Calculated properties

* C + Te system (two neutral atoms in free space), lowest electronic state found, unrestricted calculation: scalar-relativistic ωB97M-V (remark: unlike r2SCAN's) net number of unpaired spins (1 Å apart) 0.00
* Si + Sr system (two neutral atoms in free space), lowest electronic state found, unrestricted calculation: scalar-relativistic ωB97M-V (remark: unlike r2SCAN's) net number of unpaired spins (0.7 Å apart) 0.00